Calculated properties

| compound | case | measured | method | average electron effective mass [m0] |
|---|---|---|---|---|
| 8H-SiC | -0.8% biaxial strain in the (11-20) plane | unstrained SiC (α, wurtzite, P63mc): electron mass = 0.6 m_e | DFT (PBEsol) | 0.37 |